According to r2SCAN meta-GGA, Zr8Nb7PdC16 in P-1 has a ΔEf of -0.7 eV atom⁻¹.
According to rev-vdW-DF2, BiSbTeSe₂ in R3m has a ΔEf of -0.3 eV atom⁻¹.